unimolecular decomposition of TiClBr2(g) to TiClBr(g) and Br(g)
functional: CCSD(T)//ωB97X-D3(BJ)
remark: not checked against measurements
bond dissociation energy at 0 K: 3.85 eV

low-density amorphous InGaZnO4 (5.24 g/cm³), In atom (with a share of the trapped electrons; neighbours O at 2.10, 2.14, 2.16 and 2.55 Å; nearest metal Ga at 2.70 Å; 3.01 Å from the defect) at interstitial H (charge -1; as a hydroxyl; nearest metals Zn at 2.4 Å, Zn at 2.4 Å, Ga at 2.7 Å, In at 3.0 Å and Zn at 3.4 Å)
functional: HSE06 ΔSCF on r²SCAN geometries
remark: not checked against measurements; a learned potential made the glass; metals trap two of the electrons, and in HSE06 such forms are almost never as stable as charge +1; includes a lasting rearrangement of the glass; without the cell's charged background, about 0.2 eV higher per unit of positive charge
core-level In 3d binding-energy shift (relative to its element's mean in the defect-free film): -0.92 eV

H loss from cyclo[CH2CH2CH2CH2CH2CH2]* to the surface, giving cyclo[CH2CH2CH2CH2CH2CH]* + H*, on Ni(111)
functional: RPBE//rev-vdW-DF2
remark: the reactant is unbound in this method, so this means little
activation barrier from the adsorbed reactant: 1.05 eV

the reaction TiBr4(g) + 13/3 Al(CH3)3(g) + 13/2 H2(g) → Al3Ti(s) + 4/3 AlBr3(g) + 13 CH4(g)
functional: optB88-vdW//rev-vdW-DF2
remark: this method missed its lab check, putting depositions too far uphill
electronic reaction energy: -8.70 eV
reaction free energy with each gas at 1 bar (200 °C): -7.82 eV
reaction free energy with each gas at 1 bar (300 °C): -7.86 eV
reaction free energy with each gas at 1 bar (400 °C): -7.86 eV

Al (Fm-3m), Al vacancy at the coherent (111) twin boundary
functional: RPBE on rescaled r²SCAN geometries (VASP)
remark: not checked against measurements
segregation energy (on the site nearest the fault plane, negative if bound): 0.054 eV
segregation energy (on the lowest site near the fault, negative if bound): -0.044 eV

diamond-cubic Ge (Fd-3m), As on Ge's site next to P on Ge's site, in its lowest form at each charge
functional: HSE06
remark: the pair may not be bound
transition level above the valence band top at a hydrostatic volume change of -1.5% (+1/0): 0.337 eV
transition level above the valence band top at a hydrostatic volume change of +1.5% (+1/0): 0.351 eV
transition level above the valence band top at -2% biaxial strain in the (001) plane in the most favourable orientation (+1/0): 0.232 eV
transition level above the valence band top at +2% biaxial strain in the (001) plane in the most favourable orientation (+1/0): 0.177 eV
transition level above the valence band top at -1% strain under uniaxial stress along [110] in the most favourable orientation (+1/0): 0.272 eV
transition level above the valence band top at +1% strain under uniaxial stress along [110] in the most favourable orientation (+1/0): 0.306 eV

adsorbate layer of NH3 on Si-terminated C54-type TiSi2(111), 1.36 nm² cell
functional: r²SCAN+rVV10//rev-vdW-DF2
remark: not checked against measurements; the surface itself rearranges; a forced packing, past saturation
mean adsorption energy per adsorbate (negative if bound) (5.9 per nm²): -0.13 eV

4H-SiC, O interstitial (O_i), 4H polytype, charge -2, no free-carrier scattering, 1e20 defects/cm³
functional: HSE06 (partly with r²SCAN force constants) + T-matrix and Boltzmann transport
remark: the same calculation in r2SCAN missed its lab check on dopants that give free carriers; the defect's scattering is probably a little low
mean phonon-defect scattering rate from the force-constant change alone (2 THz): 0.18 ns⁻¹
mean phonon-defect scattering rate from the force-constant change alone (3 THz): 0.90 ns⁻¹
mean phonon-defect scattering rate from the force-constant change alone (4 THz): 2.7 ns⁻¹
mean phonon-defect scattering rate from the force-constant change alone (6 THz): 12 ns⁻¹
mean phonon-defect scattering rate from the force-constant change alone (8 THz): 47 ns⁻¹
mean phonon-defect scattering rate from the force-constant change alone (12 THz): 57 ns⁻¹

W36Si54N10 (amorphous), melt-quenched
functional: PBEsol
remark: a learned potential made the glass
typical distance from N to the nearest N: 2.88 Å
typical distance from N to the nearest W: 2.05 Å
typical distance from N to the nearest Si: 1.78 Å
typical distance from W to the nearest W: 2.78 Å
typical distance from W to the nearest Si: 2.48 Å
typical distance from Si to the nearest Si: 2.47 Å

gas-phase dissociative electron attachment e⁻ + APTES → CH3CH2OSi(OCH2CH3)CH2CH2CH2NH2⁻ + OEt, parent molecule: (3-aminopropyl)triethoxysilane
functional: r²SCAN-D4//ωB97X-D3(BJ)
remark: not checked against measurements; a structure keeps a stray imaginary mode
thermochemical threshold energy at 0 K: 3.69 eV

clean (111) facet of Cu, reaction HfCp(NMe2)3 → C11H22HfN3* + H* (by C-H scission; HfCp(NMe2)3 = (cyclopentadienyl)tris(dimethylamido)hafnium) at a full inhibitor layer of 1,3-dimethylimidazol-2-ylidene (bound by IMe → C5H7N2* + ½ H2; 3.4 per nm²), less one molecule per cell,, 1.48 nm² cell, gas at 10 Pa
functional: transition-state theory on r²SCAN+rVV10
remark: not checked against measurements; a higher saddle may lie on the way; an unconfirmed saddle; the inhibitors move aside, over an unknown barrier; with estimated vibrations
Arrhenius activation energy of the reaction from the adsorbed state (250 °C): 1.49 eV
log10 of the prefactor of the reaction from the adsorbed state in s⁻¹ (250 °C): 12.7
log10 of the rate constant of the reaction from the adsorbed state in s⁻¹ (250 °C): -1.6
log10 of the reaction probability per collision (250 °C): -12.3

neutral Ti atom interacting with a neutral Mn atom in vacuum, lowest electronic state found
functional: scalar-relativistic r²SCAN
energy of the next electron configuration found above the lowest (1.4 Å apart): 0.73 eV
energy of the next electron configuration found above the lowest (1.5 Å apart): 0.04 eV
energy of the next electron configuration found above the lowest (1.6 Å apart): 0.57 eV
energy of the next electron configuration found above the lowest (1.8 Å apart): 0.61 eV